[ωB97M-V/SMD//B3LYP-D4 with 12 explicit outer waters] formation of [Cu(C2H8N2)2(H2O)]²⁺ from [Cu(C2H8N2)(H2O)3]²⁺ and C2H8N2 with release of 2 H2O in aqueous solution, ligand, in any protonation state: ethylenediamine (remark: this method missed its lab check; the method's mean absolute error on like measurements is 1.8 log units; a structure keeps a stray imaginary mode): binding constant expressed as log10 K at 25 °C = 12.0, standard Gibbs free energy of reaction at 25 °C = -68.7 kJ/mol
[LAK on r2SCAN geometries] amorphous InGaZnO4 of low density (5.53 g/cm³), Ga atom (bonded to 4 O; 2.84 Å from the defect) at interstitial H (charge +1; as a hydroxyl; nearest metals Ga at 2.4 Å, Ga at 2.5 Å, In at 2.7 Å, Ga at 2.8 Å and In at 3.5 Å) (remark: such values missed their lab check; a learned potential made the glass): gallium-71 quadrupolar coupling C_Q = -18.0 MHz
[optB88-vdW//rev-vdW-DF2] RuSi (space group Pm-3m), (111) surface, outer planes as cut: Si/Ru/Si/Ru at depths of 0.0/0.8/1.7/2.5 Å (remark: not checked against measurements): surface energy (at mid-range chemical potentials) = 1.89 J m-2
[ωB97X-D3(BJ)] gaseous BCl2(NH3), name: amminedichloroboron: zero point energy (ZPE) = 1.256 eV, smallest harmonic wavenumber = 194 cm⁻¹, highest harmonic vibrational frequency = 3591 cm⁻¹
[r2SCAN+rVV10] amorphous TiO2 surface with an OH density of 4.1 nm⁻², MoO2Br2 adsorbed, 1.46 nm² cell (remark: one patch of a glass that a learned potential made): change in the cell's dipole moment on adsorption (positive if its positive end points outward) = -0.23 e Å, adsorption-energy ZPE correction = 0.05 eV, entropy change on adsorption (harmonic approximation, 250 °C, 1 bar) = -203 J/(mol K)
[DD-RSH-CAM] zinc-blende boron phosphide (space group F-43m, #216), Mo in an interstitial position (remark: a lower state may be missing; a charge may not be stable; this method missed its lab check): most positive thermodynamically stable charge state = 2 e
[PBE0-D3(BJ)//ωB97X-D3(BJ)] the gas-phase dissociation iPrOH → CH3CHOH + CH3, parent molecule: isopropanol (remark: not checked against measurements): energy required to break the bond at T = 0 K = 3.51 eV
[RPBE//r2SCAN+rVV10] adsorbate-free Ge(001)-(2×1), reaction PH3(g) → PH2* + H* (dissociative adsorption; PH2 goes to the Ga atom and H to the Ge atom) at the two atoms of one dimer (bare Ge and bare Ga), 2.56 nm² cell (remark: r2SCAN+rVV10 missed its lab check on barriers; the adsorbed state is at another site): forward reaction barrier from the adsorbed state = 1.11 eV
[LAK on r2SCAN geometries] amorphous phase of In-Ga-Zn-O with 2:1:1 cation stoichiometry, O atom (bonded to 3 In and 1 Zn; to 2 In and 2 Zn without the defect; 2.60 Å from the defect) at interstitial H (charge +1; as a hydroxyl; nearest metals Zn at 2.4 Å, In at 2.6 Å, Zn at 2.6 Å, Ga at 2.7 Å and In at 2.8 Å) (remark: such values missed their lab check; a learned potential made the glass; includes a lasting rearrangement of the glass; the sign means little, as η is near 1): ¹⁷O quadrupole coupling C_Q (eQV_zz/h) = -2.67 MHz
[PBE0-D3(BJ)//ωB97X-D3(BJ)] the gas-phase dissociative ionization e⁻ + In(NEtMe)3 → In(NEtMe)2 + NEtMe⁺ (rearranged) + 2 e⁻ (remark: not checked against measurements): thermochemical threshold at 0 K = 7.42 eV
[DFT (r2SCAN)] Si (space group Fd-3m), in biaxial tension in (100), equal strains in the plane, free along its normal: effective elastic constant of the slowest sound wave at a biaxial strain of 16% = 8.6 GPa
[RPBE on rescaled r2SCAN geometries] cubic ruthenium aluminide (space group Pm-3m, #221), self-supporting film (orientation (100), thickness 0.75 nm), 5 atomic layers, both faces Al-terminated, with 5.6 F atoms/nm² adsorbed in an ordered layer on the top face, 300 K, current along [010] (remark: not checked against measurements): width-normalised Sharvin conductance GSh/W = 5.86 G₀/nm, conductance per unit cross-section in the ballistic limit = 0.601 ×10¹⁵ S/m², specific ballistic conductance (G/A) divided by its bulk value = 0.485, fraction of bulk conductivity at the same constant scattering time = 0.447, fraction of the adsorbate-free film's ballistic conductance along the same lattice direction = 1.23